H–Si(100)(2×1) with one Si–H bond per dimer atom, N atom (in NO; bonded to O, and to 2 Si of the surface) of reacted NO (inserted into a surface Si-Si bond), coverage 0.85 × 10¹⁴ cm⁻² | HSE06 ΔSCF on r2SCAN+rVV10 geometries (remark: not checked against measurements; other products may be lower; less sure, as electrons probably drifted into a level that the hole pulls down) | N 1s XPS peak shift in binding energy, referenced to N with 3 bonded H neighbours in NH3 vapour -1.53 eV
silicon dangling bond back-bonded to three silicon atoms near the interface of Al2O3 with Si(001), 0.9 Å into the Si from interface 1, the upper (001) face of Si against Al2O3, total charge -1, reaction: Si-H + H in a bond of the channel → bare Si + H2 | DFT-r2SCAN (remark: one path at one site in one model; the bonds that change differ from those named; the products have a lower arrangement; the same calculation in HSE06 missed its lab check) | energy of the final state relative to the neutral dangling bond alone, H2 in the gas and an electron at the conduction edge of Si 0.24 eV
amorphous phase of Nb2O5, reaction Nb-O + NH3 → Nb-NH2 + H-O of one molecule with one Nb-O bond, for one 2.01 Å Nb–O linkage taken as typical, its attacked Nb having 5 bonds to O and its outgoing O bridging 3 Nb at 105° and 124° to the linkage, computed at the transition state | r2SCAN+rVV10 (remark: a learned potential made the glass; other bonds change too) | Nb(attacked)–O(leaving) distance 2.63 Å | d(Nb–N) between the attacked atom and the N from the molecule 2.25 Å | separation of the migrating hydrogen from the molecule-derived nitrogen 1.96 Å | O(leaving)–H(transferred) distance 0.97 Å
gaseous SeCl(NEt2), name: chloro(diethylamido)selenium | ωB97M-V//ωB97X-D3(BJ) (remark: not checked against measurements) | ionisation energy (vertical) 8.58 eV | adiabatic EA (anion relaxes to weakly associated fragments) 1.76 eV | E(neutral) − E(anion) at the optimised anion geometry (weakly bound fragments) 4.27 eV
Mo (space group Im-3m, cubic), ordered alloy formed by replacing 1 out of every 16 Mo atoms with Sc, Mo15Sc cell in Pm-3m, no net charge, uniaxial-stress tension in [100], other stress components zero | RPBE | σ_true at 13.2% tensile strain 25.0 GPa | σ_true at 15% tensile strain 24.6 GPa | σ_true at 17.5% tensile strain 23.3 GPa
clean Ge(001)-2×1 at an in-plane strain of −3.0%, neutral Se atom on Ge's site, 1.20 nm² surface cell | rev-vdW-DF2//r2SCAN+rVV10 (remark: r2SCAN+rVV10 missed its lab check; may include the trapping of the dopant's carrier) | segregation energy from layer 9 to the surface layer, negative if favorable -2.66 eV | segregation energy from layer 9 to layer 2, negative if favorable -1.52 eV | energy of the atom in the third layer between the dimer rows relative to the ninth layer -0.59 eV | energy of the atom in the third layer under a dimer row relative to the ninth layer -1.18 eV | ΔE_seg (L9 → L4, trough site between dimer rows), <0 favourable -0.36 eV | E(layer 6) − E(layer 9) -0.16 eV
HfSiO4 (space group I41/amd), Al on Si's site next to N on O's site, charge +3, spin 1/2, about C1 symmetry, nucleus: N with 1 O at 1.16 Å, part of the defect and with the most spin | DD-PBE0 on HSE06 geometries | a_iso(¹⁴N) 21.1 MHz | dipolar hyperfine coupling T of ¹⁴N (A∥ = A_iso + 2T) 42.5 MHz | e²Qq/h (¹⁴N) 7.49 MHz | Voronoi spin population of the atom 0.710 electrons
Si-rich a-SiN:H with 13 at.% H (Si52N56H16 model), reaction Si-H + H2 → Si-H + H2 of one molecule with one Si-H bond, one representative 1.48 Å bond, attacked Si coordinated by 1 H and 3 N, leaving H by 1 Si | r2SCAN+rVV10 (remark: barely checked against measurements; the glass is a bond-switching model; other bonds change too; probably about 0.2 eV too low, to judge by coupled cluster on molecules) | energy of the activated complex relative to the free gas and the bare glass 2.42 eV | barrier height from the molecule's lowest-energy configuration adjacent to the bond 2.52 eV